Calculated properties

| Crystal | Case | Functional | Interatomic distance d_B–O from the defect B, averaged over 2 adjacent O atoms [Å] |
|---|---|---|---|
| hafnon (HfSiO4) | La on the Hf site neighboring B on the Si site, Cs-symmetric defect, net charge 0 | PBEsol at r2SCAN's lattice | 1.382 |